First-principles data

PBEsol run on triclinic Sc5SiTe5 (space group P-1, #2), selenium on the tellurium site (site 3 of 3), sublattice concentration 1/15 finished: density of states within about 0.4 eV of the Fermi level = 0.294 states/eV per atom
PBEsol run on tetragonal dizirconium silicide (space group I4/mcm, #140), cadmium on the silicon site, dopant: Cd, 12.5% finished: density of states within about 0.4 eV of the Fermi level = 0.718 states/eV per atom
optB88-vdW run on orthorhombic Ta13W3 (space group Amm2, #38) finished: density of states within about 0.4 eV of the Fermi level = 1.152 states/eV per atom
SCAN+rVV10 run on Sc12ZnIn3 (space group P4/mmm) finished: density of states within about 0.4 eV of the Fermi level = 1.385 states/eV per atom
HSE06 run on Mn3ZnC2 (space group P63/mmc), neutral Mn vacancy (3-fold site), 48-atom cell finished: density of states within about 0.4 eV of the Fermi level = 0.259 states/eV per atom, spin polarisation near the Fermi level = -12.26 %, net spin moment of the cell = 56.94 μB, largest spin moment on one atom = 2.898 μB
r2SCAN run on tetragonal La5CSe4 (space group I4, #79), neutral hydrogen interstitial defect, supercell size: 40 atoms finished: density of states within about 0.4 eV of the Fermi level = 0.463 states/eV per atom
HSE06 run on tetragonal TaNbPd (space group P4/nmm, #129) finished: density of states within about 0.4 eV of the Fermi level = 0.617 states/eV per atom
r2SCAN run on rhombohedral Hf2IrAl3 (space group R-3m, #166), neutral hafnium vacancy, supercell size: 24 atoms finished: density of states within about 0.4 eV of the Fermi level = 0.596 states/eV per atom
SOGGA run on tetragonal Ni5InP (space group P4/mmm, #123), cobalt on the nickel site (12-fold site), sublattice concentration 1/20 finished: density of states within about 0.4 eV of the Fermi level = 0.592 states/eV per atom
LDA run on PtMn (space group P4/mmm) finished: density of states within about 0.4 eV of the Fermi level = 0.781 states/eV per atom, largest spin moment on one atom = 3.223 μB [measured: ordered moment 4.3 μB (tetragonal, for Mn, 290 K)]
r2SCAN run on Ti5GeSi2 (space group Fmmm), neutral Ge-on-Ti antisite (14-fold site), 32-atom cell finished: density of states within about 0.4 eV of the Fermi level = 0.857 states/eV per atom
r2SCAN+rVV10 run on tetragonal Hf2Ir2CoNiAl2 (space group P-4m2, #115), platinum on the iridium site (site 1 of 2), sublattice concentration 1/8 (remark: doubtful) finished: density of states within about 0.4 eV of the Fermi level = 0.362 states/eV per atom, spin polarisation near the Fermi level = 33.96 %, net spin moment of the cell = 5.379 μB, largest spin moment on one atom = 1.480 μB
r2SCAN+SOC run on orthorhombic TaNb2W4Mo (space group Pmmm, #47), zirconium on the niobium site, sublattice concentration 1/8 finished: density of states within about 0.4 eV of the Fermi level = 0.558 states/eV per atom
HSEsol run on MoSi2-type Au2Al (space group I4/mmm, #139), platinum on the aluminum site, sublattice concentration 1/9 finished: density of states within about 0.4 eV of the Fermi level = 0.215 states/eV per atom
HSE06 run on Zr3Ti3NiSb2 (space group P31m), Ag substituting for Ti, 1 in 9 finished: density of states within about 0.4 eV of the Fermi level = 0.563 states/eV per atom
r2SCAN run on tetragonal SrLaCu2Ga12 (space group I4/mmm, #139) finished: density of states within about 0.4 eV of the Fermi level = 0.242 states/eV per atom, energy of mixing from SrCuGa6 and LaCuGa6 in the P4/mmm structure = 2.089 meV/atom
optB86b-vdW run on tetragonal Mg12PtIn3 (space group P4/mmm, #123), tin on the indium site (site 2 of 2), sublattice concentration 1/6 finished: density of states within about 0.4 eV of the Fermi level = 0.412 states/eV per atom
BEEF-vdW run on triclinic Y6Sb2As3Te (space group P-1, #2), neutral tellurium interstitial, supercell size: 36 atoms finished: density of states within about 0.4 eV of the Fermi level = 0.241 states/eV per atom
r2SCAN run on hexagonal BaPd3Ga2 (space group P6/mmm, #191), zinc on the palladium site, sublattice concentration 1/18 finished: density of states within about 0.4 eV of the Fermi level = 0.373 states/eV per atom
LAK run on rhombohedral Mg4Ag3 (space group R-3, #148), neutral silver-on-magnesium antisite defect (next to 6 Ag and 2 Mg), supercell size: 28 atoms (remark: doubtful) finished: density of states within about 0.4 eV of the Fermi level = 0.291 states/eV per atom
rev-vdW-DF2 run on orthorhombic Sc2Ni5Cu5 (space group Pmmm, #47), hafnium on the scandium site (next to 10 Cu and 8 Ni), sublattice concentration 1/4 finished: density of states within about 0.4 eV of the Fermi level = 0.720 states/eV per atom
r2SCAN run on tetragonal ScZr2Al (space group P4/mmm, #123), neutral zirconium vacancy, supercell size: 32 atoms finished: density of states within about 0.4 eV of the Fermi level = 0.988 states/eV per atom
HSE06 run on rhombohedral La3BiO (space group R-3m, #166), nitrogen on the oxygen site, sublattice concentration 1/9 finished: density of states within about 0.4 eV of the Fermi level = 0.846 states/eV per atom
PBEsol run on cubic TaFe4Rh (space group F-43m, #216), nickel on the iron site, sublattice concentration 1/16 finished: density of states within about 0.4 eV of the Fermi level = 1.085 states/eV per atom, spin polarisation near the Fermi level = -3.20 %, net spin moment of the cell = 24.79 μB, largest spin moment on one atom = 1.800 μB